Calculated properties

With HSE06 hybrid DFT, we obtain for Ca2BiIO6 [R3] (remark: doubtful: two programs disagree under PBEsol) a formation enthalpy of -1.57 eV atom⁻¹. With r2SCAN meta-GGA, we obtain for WNi3Mg2 [P4/mmm, No. 123] a cell length a of 2.740 Å, a c-axis length of 10.72 Å, a crystal density of 8.433 g/cc and a mean nearest-neighbour distance of 2.612 Å. Calculations on LaGaSe2 [Pmn21] with r2SCAN meta-GGA (remark: without LO-TO splitting) yield a top zone-centre optical mode of 235 cm-1. With r2SCAN meta-GGA, we obtain for RhCu [P4/mmm, No. 123] a ħω_p,c of 6.164 eV, a product of resistivity and electron mean free path, averaged over directions of 6.295 10⁻¹⁶ Ω m², a ρλ perpendicular to the c-axis of 5.717 10⁻¹⁶ Ω m² and a (ρλ)_c of 7.892 10⁻¹⁶ Ω m². Calculations on VW [Fd-3m] with HISS+SOC yield a density of states within about 0.2 eV of the Fermi energy of 0.811 states/eV per atom and a ⟨vF⟩ of 5.359 10⁵ m/s. Calculations on MgCd4SeTe4 [Imm2, No. 44] with r2SCAN+SOC yield a formation enthalpy of -0.71 eV atom⁻¹. With PBEsol+D3, we obtain for CaClI [C2/m, No. 12] (remark: doubtful: it includes the strain energy of another functional's geometry) a formation enthalpy of -2.23 eV atom⁻¹. Calculations on strontium hexafluorozirconate [Cmme, No. 67] (constrained to the BaZrF6 lattice) with DD-RSH-CAM yield a calculated direct band gap of 12.55 eV. Calculations on Mg2Hf3Cu [P4/mmm, No. 123] with r2SCAN meta-GGA yield a crystal density of 8.998 g/cc, a mean nearest-neighbour distance of 2.925 Å, a cell length a of 3.051 Å, a c-axis length of 12.84 Å and an average distance from the Hf site to its first coordination shell of 3.074 Å. With r2SCAN meta-GGA, we obtain for BaAg3In [I4mm, No. 107] a V/N of 26.2 Å³/atom. Calculations on AgSc2In [P4/mmm, No. 123] (constrained to the MgSc2In lattice) with r2SCAN meta-GGA (remark: without LO-TO splitting) yield a top zone-centre optical mode of 217 cm-1. With SG4, we obtain for Mg2ScSn [P4/mmm, No. 123] (-1.2% (001) biaxial strain) a minimum optical phonon frequency ω_min at the Γ point (imaginary modes negative) of 144.4 cm-1.